{"formula": "amorphous InGaZnO_x (In/Ga/Zn molar ratio 1/2/1)", "case": "Zn atom (bonded to 4 O; 3.53 Å from the defect) at an O vacancy holding one H (charge +1; as H on metal; the missing O was bonded to 1 In, 1 Ga and 1 Zn; nearest metals Ga at 1.7 Å, Zn at 1.9 Å, In at 2.9 Å, Zn at 3.5 Å and Ga at 3.5 Å)", "xc": "DFT-r2SCAN", "remark": "not checked against measurements; a learned potential made the glass; includes a lasting rearrangement of the glass; without the cell's charged background, about 0.2 eV higher per unit of positive charge; with the core hole its sign may differ", "initial-state Zn 1s core-level shift (CLS) from the mean Zn binding energy in the defect-free film [eV]": 0.30, "Zn 1s BE shift (initial state only, same atom, defective minus pristine) [eV]": -0.05}
{"formula": "adsorbed AlF3 on W(110)", "xc": "detailed balance with unit sticking on r2SCAN+rVV10//rev-vdW-DF2", "remark": "the same calculation in rev-vdW-DF2 missed its lab check on binding energies", "common logarithm of the desorption rate coefficient k_des in s⁻¹ at 200 °C": -7.9, "common logarithm of the desorption rate coefficient k_des in s⁻¹ at 300 °C": -3.7, "common logarithm of the desorption rate coefficient k_des in s⁻¹ at 400 °C": -0.7}
{"formula": "Cu2O(100) with a bridging OH density of 5.6 nm⁻², as a model of the native oxide on Cu", "case": "reaction Hf(NMe2)4 → Hf(NMe2)3* + NMe2* (Hf(NMe2)4 = tetrakis(dimethylamido)hafnium) at a full inhibitor layer of ethanol (bound by EtOH + OH* → C2H5O* + H2O; 5.6 per nm²), less one molecule per cell,, 1.43 nm² cell, gas at 10 Pa", "xc": "transition-state theory on HSE06-D3(BJ)//r2SCAN+rVV10", "remark": "not checked against measurements; an unconfirmed saddle; with estimated vibrations", "base-10 logarithm of the unimolecular rate constant from the adsorbed state in s⁻¹ at 250 °C": -13.3}
{"formula": "bare (0001) face of ruthenium", "case": "(cyclopentadienyl)tris(dimethylamido)hafnium adsorbed on a full inhibitor layer of acetic acid (bound by AcOH → C2H3O2* + ½ H2; 7.6 per nm²), less one molecule per cell,, 1.57 nm² cell", "xc": "r2SCAN+rVV10", "remark": "not checked against measurements", "molecular adsorption energy, E(surface + molecule) − E(surface) − E(molecule) [eV]": -0.66}
{"formula": "non-crystalline In-Ga oxide of metal composition In:Ga = 1:1", "case": "O atom (bonded to 2 In and 1 Ga; 2.03 Å from the defect) at interstitial H (charge +1; as a hydroxyl; nearest metals In at 2.7 Å, In at 2.7 Å, In at 2.9 Å, Ga at 2.9 Å and In at 3.0 Å)", "xc": "HSE06 on r2SCAN geometries", "remark": "such values missed their lab check; a learned potential made the glass; the sign means little, as η is near 1", "¹⁷O quadrupolar coupling constant C_Q [MHz]": -3.92}
{"formula": "K", "sg": "Im-3m", "case": "r2SCAN structure", "xc": "HSE06 + Boltzmann transport with a constant mean free path", "remark": "the same calculation in r2SCAN missed its lab check", "low-field ordinary Hall constant at 295 K (positive if hole-like) [×10⁻¹⁰ m³/C]": -4.78}
{"formula": "the second transition state in the aqueous cleavage of the Si-Si bond of SiH2(OH)-SiH(SiH3)2 (a cluster model of silicon) by OH⁻", "case": "3 further explicit waters, etchant at 1 mol/L, direct path with no adduct; at this point: H transfer", "xc": "B3LYP-D4/C-PCM", "silicon–silicon separation along the bond to the leaving group [Å]": 4.021, "imag. freq. (abs. value) [cm-1]": 1464}
{"formula": "α-cristobalite SiO2(101) with 4.9 single silanols per nm²", "case": "loss peak (mostly the O-H stretch of weakly hydrogen-bonded OH bonded to Si) in the infrared difference spectrum (after less before, reacting groups only, field normal to the surface, 20 cm-1 line width) of the step O-H* + Ru(EtCp)(dmpd) → O-Ru(EtCp)* + Hdmpd (dmpd = 2,4-dimethylpentadienyl), 1.6 nm² cell", "xc": "r2SCAN+rVV10", "remark": "such values missed their lab check in r2SCAN+rVV10; the product may have lower forms", "vibrational frequency in the harmonic approximation [cm-1]": 3697}
{"formula": "thermal ALD of Mo on Mo(111) from Mo((CH3)3CN)2(N(CH3)2)2, then O2, then H2", "case": "doses: 10 Pa for 2 s then 100 Pa for 10 s then 100 Pa for 10 s, with 5 s purges", "xc": "a mean-field microkinetic model on rev-vdW-DF2 (worse than guessing on published processes)", "remark": "this model missed its lab check; the model has no sink for the precursor's carbon, so any that stays limits growth; saturation is unsure, as dense layers rebuild the surface; self-limited growth", "net growth per cycle (GPC) of Mo at 400 °C [atoms/nm²]": 2.5}
{"formula": "adsorbed CH2CCHCH on Rh(111)", "xc": "r2SCAN+rVV10//rev-vdW-DF2", "remark": "the same calculation in rev-vdW-DF2 missed its lab check; the slab's lower magnetic state isn't used", "E_f (vs. CH4(g), H2(g)) [eV]": 3.61}
{"formula": "CHCHCHCHCH adsorbed on the Si-terminated CoSi2(111) surface", "xc": "rev-vdW-DF2", "shortest interfacial C–Si bond, adsorbate C to surface Si [Å]": 1.82, "shortest interfacial C–Co bond, adsorbate C to surface Co [Å]": 2.01, "longest carbon-carbon bond length in the adsorbate [Å]": 1.47}
{"formula": "gaseous SnHI⁻", "case": "doublet, anion of: hydridoiodotin", "xc": "ωB97X-D3(BJ)", "interatomic distance d(Sn-H) [Å]": 1.788, "interatomic distance d(Sn-I) [Å]": 2.833, "H–Sn–I valence angle [degrees]": 92}
{"formula": "an adatom of S on free-standing monolayer GaS", "xc": "r2SCAN+rVV10 with spin–orbit coupling", "remark": "the same atoms are lower as another defect; such values missed their lab check", "ε(+1/0) − Ev [eV]": -0.11, "Ec − ε(+1/0) [eV]": 2.91, "vacuum-aligned ε(+1/0) [eV]": -6.60, "ε(0/-1) − Ev [eV]": 3.00, "Ec − ε(0/-1) [eV]": -0.20, "vacuum-aligned ε(0/-1) [eV]": -3.49}
{"formula": "bare TiN(100) versus amorphous Si3N4 with 4.3 NH2 and 4.3 NH per nm²", "case": "initial uptake of tricarbonyl(trimethylenemethane)ruthenium after the inhibitor butylamine (100 Pa; a layer with a one-molecule gap in each cell wherever it stays), precursor at 10 Pa", "xc": "transition-state theory on optB88-vdW//r2SCAN+rVV10 (no better than guessing on published processes)", "remark": "r2SCAN+rVV10 missed its lab check on sticking probabilities; first steps on ideal surfaces, not a film's selectivity; one patch of a glass that a learned potential made; the limits are for a further step that takes 1 s or no time; the slab has a lower form; this approach missed its lab check on selectivity; uptake on Si3N4 is rough; uptake on TiN(100) is rough", "lower limit of log10 of the uptake rate on TiN(100) over that on Si3N4 at 150 °C": -19.7, "lower limit of log10 of the uptake rate on TiN(100) over that on Si3N4 at 250 °C": -16.4, "lower limit of log10 of the uptake rate on TiN(100) over that on Si3N4 at 350 °C": -13.3, "log10(r_TiN(100)/r_Si3N4) upper bound (150 °C)": -12.9, "log10(r_TiN(100)/r_Si3N4) upper bound (250 °C)": -10.9, "log10(r_TiN(100)/r_Si3N4) upper bound (350 °C)": -8.8}
{"formula": "solid B3N3H12 (SMILES [BH2-]1[NH2+][BH2-][NH2+][BH2-][NH2+]1)", "case": "molecular crystal, space group Pbcm, 4 formula units per primitive cell", "xc": "r2SCAN-D4//rev-vdW-DF2", "remark": "the same calculation in rev-vdW-DF2 missed its lab check on differences between like compounds; melting and decomposition are ignored", "log10 of the 25 °C saturation vapor pressure in Pa": -4.7, "log10 of the 175 °C saturation vapor pressure in Pa": 1.8, "log10 of the 225 °C saturation vapor pressure in Pa": 3.0, "log10 of the 275 °C saturation vapor pressure in Pa": 4.1, "T_subl at p_sat = 1 Torr [K]": 461}
{"formula": "the gas-phase reaction LaCl2(NiPr2) → LaCl2 + NiPr2", "xc": "PBE0-D3(BJ)", "remark": "not checked against measurements", "reaction enthalpy for bond cleavage at 298 K [kJ mol⁻¹]": 360.8, "entropy of reaction at 298 K and 1 bar [J/(mol K)]": 183}